At the LAK level, AgZnCsSe2 (Cmme, orthorhombic) (remark: doubtful: it includes the strain energy of another functional's geometry) shows a formation energy from the elements of -0.90 eV per atom. At the DFT-PBEsol level, rocksalt tin antimonide (Fm-3m, cubic) shows a formation energy from the elements of -0.03 eV per atom.